DFT results

nitrogen-on-oxygen substitutional defect in amorphous indium-gallium-zinc oxide (In:Ga:Zn molar ratio of 4:1:1), mean over sites by DD-PBE0 (remark: a learned potential made the glass; not checked against measurements, and a related check on crystals missed; only 7 of 14 sites gave a value; the sites that gave a value needn't be typical) => reaction energy of filling the O vacancy (negative if favourable) (from ½N2, charge 0 when empty and -1 when filled, Fermi level at the conduction band minimum) 0.71 eV
gas-phase reaction LaBr3 → LaBr2 + Br by a collision-limit estimate on CCSD(T)//PBE0-D3(BJ) (remark: not checked against measurements) => log10 of an upper bound on the high-pressure rate constant in s⁻¹ (200 °C) -32.8, log10 of an upper bound on the high-pressure rate constant in s⁻¹ (300 °C) -24.2, log10 of an upper bound on the high-pressure rate constant in s⁻¹ (400 °C) -18.1
gaseous NbH3⁻, quartet, anion of: niobium trihydride by ωB97M-V//ωB97X-D3(BJ) (remark: the doublet is spin-contaminated, so the true gap may differ much) => electronic energy of the doublet relative to the quartet 0.54 eV
gas-phase ion-pair dissociation e⁻ + CClBrI₂ → CClI₂⁺ + Br⁻ + e⁻ by ωB97M-V//ωB97X-D3(BJ) (remark: not checked against measurements) => thermochemical threshold energy at 0 K 6.57 eV
gas-phase proton-transfer reaction SiHCl₃ + H₂O₂ → SiHCl₂OOH + HCl by transition-state theory with Eckart tunneling on ωB97M-V//ωB97X-D3(BJ) (remark: this method missed its lab check on rates) => log10 of the rate constant in cm³ molecule⁻¹ s⁻¹ (100 °C, high-pressure limit) -25.9, log10 of the rate constant in cm³ molecule⁻¹ s⁻¹ (200 °C, high-pressure limit) -23.5, log10 of the rate constant in cm³ molecule⁻¹ s⁻¹ (300 °C, high-pressure limit) -21.8, log10 of the rate constant in cm³ molecule⁻¹ s⁻¹ (400 °C, high-pressure limit) -20.6
beta-Si₃N₄, hydrogen in an interstitial position, charge +1, C3 symmetry, atom: the defect's H, with 1 N as neighbours by r2SCAN => distance H···N (to the nearest acceptor that the N-H faces) 1.63 Å, distance N···N (to the nearest acceptor that the N-H faces) 2.71 Å, angle N-H···N (to the nearest acceptor that the N-H faces) 180 degrees
Al in place of Hf at the 180° domain wall on (100) in polar orthorhombic (Pca21) HfO2, with the tetragonal pattern reversed and the polar layers in register, charge -1, defect at (0, 0, 0) of the non-polar parent's cell, one defect per 51 Å² of wall by PBEsol on r2SCAN+rVV10 geometries (remark: not checked against measurements; the wall slides freely from some places; the wall is held partway through a step, so it depends on the defects' spacing; uncorrected for its images' field, which can attract the wall) => binding energy to the wall (positive if they attract) 0.277 eV
a-HfO₂ slab with 6.7 surface OH per nm², Hf(NO3)4 adsorbed, 1.19 nm² cell by transition-state theory on optB88-vdW//r2SCAN+rVV10 (remark: not checked against measurements; a lower, reacted state exists; one patch of a glass that a learned potential made) => Arrhenius activation energy of molecular desorption (250 °C) 2.28 eV, log10 of the rate constant of molecular desorption in s⁻¹ (150 °C) -6.6, log10 of the rate constant of molecular desorption in s⁻¹ (250 °C) -1.3, log10 of the rate constant of molecular desorption in s⁻¹ (350 °C) 2.2, log10 of the rate constant of molecular desorption in s⁻¹ (450 °C) 4.7
reaction CH₂C* → CH₂* + C* on the Si-terminated tetragonal WSi₂(112) surface by rev-vdW-DF2 (remark: not checked against measurements; the surface itself rearranges) => reaction energy (each species adsorbed separately) 0.62 eV
bond scission of adsorbed CH₃C(CH₃)OH that gives CH₃C(CH₂)OH* and H* on ruthenium (0001) by optB88-vdW//rev-vdW-DF2 (remark: the same calculation in rev-vdW-DF2 missed its lab check) => activation barrier from the adsorbed reactant 0.56 eV
dissociative electron attachment to gas-phase NiCl₂ yielding Cl⁻ and NiCl by ωB97M-V//ωB97X-D3(BJ) (remark: not checked against measurements; an electronic state is unsure) => thermochemical threshold energy at 0 K 0.15 eV
a free-standing (111) film of 5 cation layers cut from monoclinic (P21/c) Hf0.5Zr0.5O2, Hf and Zr in alternate planes, 1×2 cell, bare by r2SCAN+rVV10 (remark: not checked against measurements; the k-mesh can miss a band edge) => electron affinity (from the bulk band edge, mean of both faces) 3.00 eV
amorphous InGaO_x (In/Ga = 3/1), Ga atom (bonded to 5 O at 1.87 to 2.15 Å), defect-free, quenched sample 1 by HSE06 on r2SCAN geometries (remark: such values missed their lab check; a learned potential made the glass) => quadrupole coupling C_Q of ⁷¹Ga -9.9 MHz
Al₂O₃ on (110)-oriented In₀.₅Ga₀.₅As, As atom (bonded to 2 Ga at 2.49 Å and 2 In at 2.62 Å; 9.1 Å into the In0.5Ga0.5As from the interface) in a stack by HSE06 (remark: one small model of the interface; the alloy is an ordered stand-in) => intrinsic-atomic-orbital (IAO) charge of As (ground state) -0.17 e
W(110) (clean surface), reaction MoO2Cl2 → MoO2Cl* + Cl* at a full inhibitor layer of bis(dimethylamino)dimethylsilane (bound by SiMe2(NMe2)2 → SiC4H12N* + C2H6N*; 1.3 per nm²), 1.48 nm² cell, gas at 10 Pa by transition-state theory on optB88-vdW//r2SCAN+rVV10 (remark: not checked against measurements; an upper limit; with estimated vibrations) => log10 of the reaction probability per collision (400 °C) 0.0
HfCl4 adsorbed on hydroxylated β-Ga2O3(010), with 5.8 terminal OH and 5.8 bridging OH per nm², coverage 0.73 per nm², intact by RPA+rSE@PBEsol//r2SCAN+rVV10 (remark: not checked against measurements) => adsorption energy (negative if bound) -2.51 eV